Computed values

| compound | symmetry | theory | result |
|---|---|---|---|
| rhombohedral LiU<sub>2</sub>O<sub>6</sub> | R3 | r2SCAN+U | calculated direct band gap 1.52 eV |
| trigonal ordered LiBa<sub>0.5</sub>Sr<sub>0.5</sub>P | P-3m1 | HSE06 hybrid DFT | calculated direct band gap 1.84 eV |
| TlFeO2 | No. 122 | HSE06 hybrid DFT | calculated direct band gap 3.32 eV; volumetric mass density 7.25 g/cc |
| monoclinic Mg<sub>2</sub>TaWN<sub>5</sub> | Cm | r2SCAN meta-GGA | calculated direct band gap 1.40 eV |
| orthorhombic La<sub>3</sub>FeO<sub>6</sub> | Cmc2<sub>1</sub> | r2SCAN meta-GGA | calculated direct band gap 3.37 eV |
| rhombohedral AgNiAsO<sub>4</sub> | R-3 | r2SCAN meta-GGA | calculated direct band gap 2.14 eV |
| CsIO4 | I41/a | HSE06 hybrid DFT | calculated direct band gap 4.75 eV |
| triclinic ordered AgTe<sub>2</sub>I<sub>0.5</sub>Br<sub>0.5</sub> | P1 | HSE06 hybrid DFT | calculated direct band gap 1.87 eV |